Calculated properties

| Compound | Space group | Method | Result |
|---|---|---|---|
| YCoGe2 | Cmcm | r2SCAN | elastic shear modulus 44.7 GPa; Young's modulus of elasticity 119 GPa; Poisson ratio 0.33; mass density 6.95 g/cm³; modulus of hydrostatic compression 114 GPa; universal elastic anisotropy index 0.31 |
| ScCo₆Al₅ | Cmmm | r2SCAN | Sc-3d N(EF) per eV per Sc atom 0.14; Co-3d N(EF) per eV per Co atom 0.25; Al-3p N(EF) per eV per Al atom 0.087 |